DFT results

rVV10 run on Sn4TeS7 [P3m1, No. 156], two-dimensional crystal, 1-layer-thick film finished: cleavage energy E_cl = 0.35 J m-2
PBEsol+DMFT run on TiNb2HfO8 [C2, No. 5] finished: long-time d-shell moment in the paramagnet (maximum over sites) = 0.946 Bohr magnetons, largest equal-time local magnetic moment of any d shell = 1.378 Bohr magnetons
DD-RSH-CAM run on tetragonal potassium trifluoromanganate [I4/mcm, No. 140] (remark: not the ground state) finished: magnetization M = 1.00 μ_B/atom
PBEsol+D3(BJ) run on Hg3Cd2Se3Te2 [Cm, No. 8], bromine substituting for selenium (site 3 of 3), site fraction 1/9 finished: calculated gap between the highest occupied and lowest unoccupied levels = 0.000 eV
r²SCAN+SOC run on CuBaPS4 [I-4, No. 82] (remark: doubtful: it includes the strain energy of another functional's geometry) finished: formation enthalpy = -0.99 eV per atom
DFT-HSE06 run on InGaB2As4 [P1], neutral Ga vacancy, 32-atom cell, from the pure elements (remark: doubtful: it includes the strain energy of another functional's geometry) finished: defect formation energy = 2.88 eV
DFT-HSE06 run on CoRu5Sc6(001) surface [Immm, No. 71], film thickness 6.7 Å finished: calculated E_gap = 0.00 eV
DFT-r2SCAN run on CaSn3S4 [Cmmm], P substituting for S (next to 2 Ca and 4 Sn), 1 in 16 (remark: doubtful: the cells may differ in a second way, such as a distortion that only some of them made, so their differences needn't come from the stated change) finished: a-axis length = 8.330 angstrom, atomic volume change ΔΩ/Ω_0 = 0.359 %
DFT-PBEsol run on Al6CuAgNi2(11-20) surface [P3m1, No. 156], film thickness 8.2 Å finished: γ_surf = 1.40 J m-2
PET-MAD-S 1.6 (machine-learned potential) run on CuCsF3 [I4/mcm, No. 140] finished: B_0 = 40 GPa
r²SCAN+D4 run on In8PAs6Sb [Cm, No. 8], neutral antisite indium on the arsenic sublattice (site 3 of 6), supercell size: 32 atoms, reference: pure elements (remark: doubtful: it includes the strain energy of another functional's geometry) finished: defect formation energy = 1.99 eV
DFT-r2SCAN run on AlCu2Co(010) surface [C2/m, No. 12], film thickness 8.1 Å finished: E_vac − E_F = 4.03 eV
DFT (LDA) run on SnPtS2Te2 [P3m1], As substituting for S (site 1 of 2), 1 in 8 (remark: doubtful: it includes the strain energy of another functional's geometry) finished: substitutional energy = 0.75 eV
DFT-r2SCAN run on GaInPAs [Pmm2, No. 25], nitrogen substituting for phosphorus (next to 2 Ga and 2 In), site fraction 1/8 finished: a-axis length = 4.018 angstrom, unit cell dimension b = 4.048 angstrom, lattice constant c = 11.51 angstrom, average distance from the dopant site to its 4 nearest neighbors = 2.157 angstrom, atomic volume change ΔΩ/Ω_0 = -3.113 %
vdW-DF2 run on GaCu2Ca2(100) surface [C2/c, No. 15], film thickness 13.7 Å (remark: doubtful: it includes the strain energy of another functional's geometry) finished: γ_surf = 0.62 J m-2
HSE12s run on GdPdBi, (110) film, about 12 Å thick, with Y for the outermost Gd finished: maximum local spin moment = 7.075 Bohr magnetons
r²SCAN+rVV10 run on AlInCu2S3Se [P1, No. 1], manganese substituting for copper (site 1 of 2), site fraction 1/8 finished: total spin magnetic moment of the cell = 4.056 Bohr magnetons, maximum local spin moment = 4.101 Bohr magnetons
N12 run on silver metaborate [I-42d, No. 122], hydrogen substituting for oxygen, site fraction 1/16 (remark: doubtful: it includes the strain energy of another functional's geometry) finished: substitutional energy = 3.73 eV
DFT (LDA) run on Y3NiIn3Si2 [P31m], neutral Ni-on-In antisite, 27-atom cell finished: density of states within about 0.4 eV of the Fermi energy = 0.472 states/eV per atom
DFT-PBEsol run on InZn3Ca4(100) surface [I4/mmm, No. 139], film thickness 10.4 Å finished: γ_surf = 0.74 J m-2
DFT-r2SCAN run on Ni3Pt3Ir(0001) surface [R-3, No. 148], film thickness 8.6 Å finished: density of states within about 0.2 eV of the Fermi energy = 1.129 states/eV per atom, DOS spin polarization near E_F = -34.29 %, maximum local spin moment = 1.011 Bohr magnetons
DFT-r2SCAN run on α-vanadia [Pmmn, No. 59], germanium substituting for vanadium, site fraction 1/8 finished: a-axis length = 3.545 angstrom, unit cell dimension b = 11.49 angstrom, lattice constant c = 4.365 angstrom, average distance from the dopant site to its 5 nearest neighbors = 1.832 angstrom, atomic volume change ΔΩ/Ω_0 = -0.301 %
DFT-PBEsol run on CoK2CsO2 [I4/mmm, No. 139], neutral interstitial cesium, supercell size: 30 atoms finished: total spin magnetic moment of the cell = 9 Bohr magnetons, maximum local spin moment = 1.589 Bohr magnetons
optB86b-vdW run on ZrMgN2 [Pnma, No. 62] (remark: doubtful: it includes the strain energy of another functional's geometry) finished: formation enthalpy = -1.54 eV per atom
DFT-PBEsol run on Sn4FeMn(100) surface [I422, No. 97], film thickness 9.7 Å finished: density of states within about 0.2 eV of the Fermi energy = 0.854 states/eV per atom, DOS spin polarization near E_F = -35.28 %, maximum local spin moment = 3.130 Bohr magnetons
DFT (LDA) run on RuNb2Ta2(001) surface [I4/mmm, No. 139], film thickness 16.3 Å finished: density of states within about 0.2 eV of the Fermi energy = 1.308 states/eV per atom
DFT (LDA) run on Cr5NaSe8 [C2/m, No. 12], neutral selenium vacancy defect (site 1 of 4), supercell size: 28 atoms finished: total spin magnetic moment of the cell = 32 Bohr magnetons, maximum local spin moment = 3.769 Bohr magnetons
DFT-r2SCAN run on Mn3Rb2Se4 [Ibam, No. 72] (remark: not the ground state) finished: a-axis length = 6.212 angstrom, unit cell dimension b = 11.86 angstrom, lattice constant c = 14.27 angstrom
HSE06+D3(BJ) run on MoSCl3 [P-1, No. 2], phosphorus substituting for sulfur, site fraction 1/8 finished: calculated gap between the highest occupied and lowest unoccupied levels = 1.415 eV, total spin magnetic moment of the cell = 7 Bohr magnetons, maximum local spin moment = 1.031 Bohr magnetons
HSE06+D3(BJ) run on Bi8Se5STe6 [Pm, No. 6] finished: calculated E_gap = 0.54 eV
DFT-PBEsol run on CuAgIrY3Mg3 [P3, No. 143], neutral antisite copper on the magnesium sublattice, supercell size: 27 atoms, reference: pure elements finished: defect formation energy = 0.36 eV
PBEsol+DMFT run on hcp Al [P63/mmc], Nb substituting for Al, 5.56% Nb finished: long-time d-shell moment in the paramagnet (maximum over sites) = 0.057 Bohr magnetons, largest equal-time local magnetic moment of any d shell = 1.752 Bohr magnetons